Simulation summary

With DFT (r2SCAN), we obtain for ordered Mg0.5Zn0.5S0.25Se0.75 (No. 160) a density of 3.947 g/cm3, a mean nearest-neighbour (NN) spacing of 2.464 Å, a lattice parameter a of 4.045 Å, a unit cell dimension c of 39.93 Å and an average nearest-neighbor distance at the 4-coordinate Mg site of 2.520 Å.

Calculations on ordered Rb0.5K0.5ZnP (No. 164) with DFT (PBEsol) yield a density of 3.567 g/cm3, a mean nearest-neighbour (NN) spacing of 2.724 Å, a lattice parameter a of 4.052 Å, a unit cell dimension c of 10.39 Å and an average nearest-neighbor distance at the 3-coordinate P site of 2.340 Å.

Calculations on ordered Ba0.5Sr0.5MnSnSb (No. 38) with DFT (r2SCAN) yield a density of 5.747 g/cm3, a mean nearest-neighbour (NN) spacing of 2.944 Å, a lattice parameter a of 5.234 Å, a unit cell dimension b of 4.901 Å, a unit cell dimension c of 18.38 Å and an average distance from Ba to its 17 nearest neighbors of 3.880 Å.

With DFT (r2SCAN), we obtain for Au3SeF2 (No. 71) a density of 10.80 g/cm3, a lattice parameter a of 3.586 Å, a unit cell dimension b of 4.948 Å, a unit cell dimension c of 12.27 Å and an average nearest-neighbor distance at the 6-coordinate Au site of 2.718 Å.

Calculations on Ta2RuNi (No. 123) with DFT (r2SCAN) yield a density of 14.55 g/cm3, a mean nearest-neighbour (NN) spacing of 2.722 Å, a lattice parameter a of 4.037 Å, a unit cell dimension c of 3.654 Å and an average nearest-neighbor distance at the 12-coordinate Ta site of 2.766 Å.

With DFT (r2SCAN), we obtain for chalcopyrite ZnSiSb2 a density of 5.094 g/cm3, a mean nearest-neighbour (NN) spacing of 2.605 Å, a lattice parameter a of 6.064 Å, a unit cell dimension c of 11.95 Å and an average distance from Sb to its 4 nearest neighbors of 2.613 Å.

With r²SCAN+rVV10, we obtain for HfPtS2Se2 (No. 12) a density of 7.232 g/cm3, a mean nearest-neighbour (NN) spacing of 2.489 Å, a lattice parameter a of 13.69 Å, a unit cell dimension b of 3.642 Å, a unit cell dimension c of 6.065 Å and a conventional unit-cell parameter β of 115.2 °.

With DFT (r2SCAN), we obtain for LaPd2In (No. 166) a density of 8.673 g/cm3, a mean nearest-neighbour (NN) spacing of 2.829 Å, a lattice parameter a of 4.667 Å, a unit cell dimension c of 14.21 Å and an average nearest-neighbor distance at the 6-coordinate In site of 2.769 Å.

Calculations on Lu2SbO2 (I4/mmm) with DFT (r2SCAN) yield a density of 9.084 g/cm3, a mean nearest-neighbour (NN) spacing of 2.425 Å, a lattice parameter a of 3.761 Å, a unit cell dimension c of 13.02 Å and an average nearest-neighbor distance at the 4-coordinate Lu site of 2.173 Å.

With DFT (PBEsol), we obtain for MgAuZn2 (No. 119) a density of 9.318 g/cm3, a mean nearest-neighbour (NN) spacing of 2.785 Å, a lattice parameter a of 4.052 Å, a unit cell dimension c of 7.643 Å and an average nearest-neighbor distance at the 12-coordinate Au site of 2.812 Å.

With DFT (r2SCAN), we obtain for Cs2ZnO2 (No. 72) a density of 5.323 g/cm3, a mean nearest-neighbour (NN) spacing of 2.412 Å, a lattice parameter a of 7.211 Å, a unit cell dimension b of 11.47 Å, a unit cell dimension c of 5.478 Å and an average nearest-neighbor distance at the 10-coordinate Cs site of 3.333 Å.

Calculations on ordered Hf0.5Zr0.5AgCuAl (No. 115) with DFT (r2SCAN) yield a density of 8.451 g/cm3, a mean nearest-neighbour (NN) spacing of 2.759 Å, a lattice parameter a of 4.503 Å, a unit cell dimension c of 6.459 Å and an average nearest-neighbor distance at the 8-coordinate Ag site of 2.771 Å.

Calculations on Pb2In2STe4 (No. 164) with r²SCAN+rVV10 yield a density of 7.072 g/cm3, a mean nearest-neighbour (NN) spacing of 2.974 Å, a lattice parameter a of 4.297 Å, a unit cell dimension c of 17.42 Å and an average nearest-neighbor distance at the 6-coordinate Pb site of 3.094 Å.

With DFT (r2SCAN), we obtain for PbB2Se3S (No. 5) a density of 5.457 g/cm3, a mean nearest-neighbour (NN) spacing of 2.159 Å, a lattice parameter a of 5.423 Å, a unit cell dimension b of 10.53 Å, a unit cell dimension c of 5.912 Å and a conventional unit-cell parameter β of 116.2 °.

With hybrid DFT (HSE06), we obtain for BaAu2SnO2Se2 (No. 5) a density of 6.313 g/cm3, a mean nearest-neighbour (NN) spacing of 2.176 Å, a lattice parameter a of 9.282 Å, a unit cell dimension b of 10.16 Å, a unit cell dimension c of 6.284 Å and a conventional unit-cell parameter β of 131.8 °.

Calculations on LaRu2GeSi (No. 107) with DFT (r2SCAN) yield a density of 8.008 g/cm3, a mean nearest-neighbour (NN) spacing of 2.563 Å, a lattice parameter a of 4.263 Å, a unit cell dimension c of 10.08 Å and an average nearest-neighbor distance at the 4-coordinate Ru site of 2.407 Å.

Calculations on SrHgF4 (P4/nmm) (2 + 2 superlattice) with hybrid DFT (HSE06) yield a density of 6.547 g/cm3, a mean nearest-neighbour (NN) spacing of 2.457 Å, a lattice parameter a of 4.029 Å, a unit cell dimension c of 11.38 Å, an average distance from Sr to its 8 nearest neighbors of 2.494 Å and an average distance from Hg to its 8 nearest neighbors of 2.439 Å.

Calculations on Fr2Li3I2Br3 (No. 12) with DFT (r2SCAN) yield a density of 4.468 g/cm3, a mean nearest-neighbour (NN) spacing of 2.836 Å, a lattice parameter a of 16.44 Å, a unit cell dimension b of 4.655 Å, a unit cell dimension c of 10.38 Å and a conventional unit-cell parameter β of 116.0 °.

Calculations on MgAg2SiS4 (No. 31) with DFT (PBEsol) yield a density of 3.911 g/cm3, a mean nearest-neighbour (NN) spacing of 2.257 Å, a lattice parameter a of 7.567 Å, a unit cell dimension b of 6.870 Å, a unit cell dimension c of 6.474 Å and an average S nearest-neighbor distance of 2.140 Å.

Calculations on RhCu (No. 123) with DFT (r2SCAN) yield a density of 10.75 g/cm3, a mean nearest-neighbour (NN) spacing of 2.612 Å, a lattice parameter a of 2.668 Å, a unit cell dimension c of 3.612 Å and an average nearest-neighbor distance at the 12-coordinate Cu site of 2.631 Å.

Calculations on pyrite-type MgSe2 with DFT (PBEsol) yield a density of 4.568 g/cm3, a mean nearest-neighbour (NN) spacing of 2.492 Å, a lattice parameter a of 6.423 Å and a shortest Mg nearest-neighbor distance of 2.704 Å.

Calculations on potassium phosphide (No. 194) with DFT (PBEsol) yield a density of 1.796 g/cm3, a mean nearest-neighbour (NN) spacing of 3.269 Å, a lattice parameter a of 5.635 Å, a unit cell dimension c of 9.968 Å and a mean first-shell distance at the K site of 3.578 Å. As measured, it has a = 5.691, c = 10.05 Å (Na3As type).

Calculations on Pb2ZnSe2Te (P-3m1) with DFT (r2SCAN) yield a density of 7.780 g/cm3, a mean nearest-neighbour (NN) spacing of 2.952 Å, a lattice parameter a of 4.223 Å, a unit cell dimension c of 10.58 Å and an average nearest-neighbor distance at the 6-coordinate Zn site of 2.790 Å.

With DFT (r2SCAN), we obtain for K2NaIrH6 (No. 225) (biaxially strained by +1.6% in the (110) plane) a density of 3.764 g/cm3, a mean nearest-neighbour (NN) spacing of 1.980 Å, a minimum distance from Ir to its nearest neighbors of 1.684 Å, a maximum first-shell Ir–neighbour separation r_max of 1.685 Å and a perpendicular strain ε⊥ along the (110) normal of -0.789 %.